{"formula": "OH* + * → H* + O* on Al-terminated NiAl(100), with * a surface site", "xc": "r2SCAN+rVV10//rev-vdW-DF2", "remark": "not checked against measurements", "ΔE_rxn (species adsorbed separately) [eV]": -0.39}